Calculated properties

We ran r2SCAN on Cu₂ZnSiS₂Se₂ in C2 and found that its lattice parameter along the a axis is 12.00 Å, its b lattice parameter is 5.365 Å and its c-axis length is 5.375 Å.

We ran r2SCAN on In3AlN3As in Pm and found that its lattice parameter along the a axis is 5.576 Å, its b lattice parameter is 3.513 Å and its c-axis length is 7.146 Å.

We ran HSE06 on ordered Ga₀.₄Al₀.₆As₀.₂Sb₀.₈ in Cm and found that its lattice parameter along the a axis is 22.29 Å, its b lattice parameter is 4.294 Å, its c-axis length is 6.052 Å, its mass density is 4.661 g/cm^3, its ⟨dNN⟩ is 2.587 Å and its lattice parameter β (conventional cell) is 105.7 °.

We ran r2SCAN on TiNb5C3 in R3 and found that its lattice parameter along the a axis is 5.399 Å and its c-axis length is 14.89 Å.

We ran r2SCAN on HfTa3Nb2N6 in P3m1 and found that its lattice parameter along the a axis is 2.982 Å and its c-axis length is 16.77 Å.

When Pb₃Cd₃S₅Se in P1 is calculated with r2SCAN, the lattice parameter along the a axis is 4.058 Å, the b lattice parameter is 7.037 Å and the c-axis length is 10.78 Å.

When Y₂PtAl in P4/mmm is calculated with r2SCAN, the lattice parameter along the a axis is 3.578 Å, the c-axis length is 6.963 Å, the mass density is 7.449 g/cm^3, the ⟨dNN⟩ is 3.044 Å and the smallest interatomic separation is 3.016 Å.

We ran r2SCAN on Hf substituting for Zr in Zr4Nb2C3N3 in C2/m (1 in 12) and found that its lattice parameter along the a axis is 5.635 Å, its b lattice parameter is 9.684 Å, its c-axis length is 5.617 Å, its average distance from the dopant site to its 6 nearest neighbors is 2.276 Å and its relative variation of the volume per atom is -0.215 %.

We ran HSE06 on Mg₂AgInS₄ in Fmm2 and found that its lattice parameter along the a axis is 8.203 Å, its b lattice parameter is 8.207 Å, its c-axis length is 11.24 Å, its mass density is 3.507 g/cm^3, its ⟨dNN⟩ is 2.471 Å and its average distance between In and its 4 nearest neighbours is 2.466 Å.

When Sb substituting for Se (next to 1 Li and 3 Zn) in LiTlZnSe2 in P3m1 (1 in 12) is calculated with r2SCAN+rVV10, the lattice parameter along the a axis is 4.180 Å, the c-axis length is 7.786 Å, the average distance from the dopant site to its 4 nearest neighbors is 2.686 Å and the relative variation of the volume per atom is 0.476 %.

We ran r2SCAN on Sc₂RhGeSi in C2/m and found that its lattice parameter along the a axis is 10.12 Å, its b lattice parameter is 4.047 Å and its c-axis length is 9.619 Å.

When a Pb substitutional on Al in La₅Pd₂Al in Fmmm (1 out of 4) is calculated with r2SCAN, the lattice parameter along the a axis is 11.64 Å, the b lattice parameter is 11.64 Å, the c-axis length is 13.86 Å, the average distance from the dopant site to its 10 nearest neighbors is 3.484 Å and the relative variation of the volume per atom is 1.124 %.

When a Be substitutional on Si in zinc metasilicate in Ibam (1 out of 8) is calculated with r2SCAN, the lattice parameter along the a axis is 9.225 Å, the b lattice parameter is 10.89 Å, the c-axis length is 5.499 Å, the average distance from the dopant site to its 4 nearest neighbors is 1.605 Å and the relative variation of the volume per atom is -0.796 %.

We ran PBEsol on a Zr substitutional on La (18-fold site) in LaCo₄B in P6/mmm (1 out of 6) and found that its lattice parameter along the a axis is 5.003 Å, its c-axis length is 6.764 Å, its average distance from the dopant site to its 18 nearest neighbors is 2.822 Å and its relative variation of the volume per atom is -1.687 %.

We ran r2SCAN on a S substitutional on Cl in Sr₃SiCl₂ in C2/m (1 out of 10) and found that its lattice parameter along the a axis is 7.612 Å, its b lattice parameter is 13.54 Å, its c-axis length is 4.436 Å, its average distance from the dopant site to its 6 nearest neighbors is 3.056 Å and its relative variation of the volume per atom is -1.291 %.

When a Pb substitutional on Si in LaRh₆Si₃Sb in P6̄m2 (1 out of 9) is calculated with r2SCAN, the lattice parameter along the a axis is 7.265 Å, the c-axis length is 3.914 Å, the average distance from the dopant site to its 10 nearest neighbors is 2.875 Å and the relative variation of the volume per atom is 2.660 %.

When Zn₃₁CdS₂₀Te₁₂ in P3m1 is calculated with HSE06, the lattice parameter along the a axis is 8.084 Å and the c-axis length is 26.44 Å.

When ordered Cd₀.₂₅Zn₀.₇₅S₀.₅Te₀.₅ in P4̄m2 is calculated with r2SCAN, the lattice parameter along the a axis is 4.149 Å and the c-axis length is 11.70 Å.

We ran r2SCAN on a Ge substitutional on In (next to 3 As and 1 Sb) in ordered In₀.₂₅Al₀.₇₅As₀.₁₂₅Sb₀.₈₇₅ in P3m1 (1 out of 6) and found that its lattice parameter along the a axis is 4.377 Å, its c-axis length is 28.80 Å, its average distance from the dopant site to its 4 nearest neighbors is 2.648 Å and its relative variation of the volume per atom is -0.385 %.

We ran r2SCAN on CdHfBi in Fmmm (remark: doubtful: the k-mesh, or the interpolation on it, may be too coarse) and found that its lattice parameter along the a axis is 6.334 Å and its b lattice parameter is 6.369 Å.

We ran r2SCAN on a Te substitutional on P in chalcopyrite cadmium silicon phosphide (1 out of 16) and found that its lattice parameter along the a axis is 5.752 Å, its c-axis length is 10.49 Å, its average distance from the dopant site to its 4 nearest neighbors is 2.734 Å and its relative variation of the volume per atom is 2.146 %.

We ran PBEsol on Pd₃Cu₃Sn₂ in Pmmm and found that its lattice parameter along the a axis is 3.933 Å, its b lattice parameter is 3.840 Å, its c-axis length is 7.820 Å, its mass density is 10.51 g/cm^3, its ⟨dNN⟩ is 2.711 Å and its average distance between Pd and its 12 nearest neighbours is 2.763 Å.

When Se substituting for Sb in In4P2AsSb in P-4m2 (1 in 4) is calculated with r2SCAN, the lattice parameter along the a axis is 4.319 Å, the c-axis length is 12.26 Å, the average distance from the dopant site to its 4 nearest neighbors is 2.753 Å and the relative variation of the volume per atom is -0.160 %.

When a Cu substitutional on Ni in FeNiAl₂ in P4/mmm (1 out of 8) is calculated with r2SCAN, the lattice parameter along the a axis is 2.883 Å, the c-axis length is 5.600 Å, the average distance from the dopant site to its 14 nearest neighbors is 2.674 Å and the relative variation of the volume per atom is 0.560 %.